formula	space group	system	functional	result
Ge3Si3N8	C2	+3% biaxial strain in the (001) plane, other dimensions held	PBEsol	average distance from each atom to its closest neighbor 1.792 Å; minimum distance from Si to its nearest neighbors 1.750 Å; largest Si–ligand distance in the first coordination shell 1.803 Å
IrRhCo2	R-3m	+0.75% shear strain between [0001] and [1-100]	PBEsol	average distance from each atom to its closest neighbor 2.563 Å; minimum distance from Rh to its nearest neighbors 2.560 Å; largest Rh–ligand distance in the first coordination shell 2.620 Å
In3GaAl2Sb6	Cm	+1.6% biaxial strain in the (100) plane, other dimensions held	PBEsol	average distance from each atom to its closest neighbor 2.725 Å; minimum distance from Ga to its nearest neighbors 2.669 Å; largest Ga–ligand distance in the first coordination shell 2.744 Å
Sr2HfNbO6	I4/m	-2.25% biaxial strain in the (100) plane, other dimensions held	r2SCAN	average distance from each atom to its closest neighbor 2.118 Å; minimum distance from Hf to its nearest neighbors 2.021 Å; largest Hf–ligand distance in the first coordination shell 2.048 Å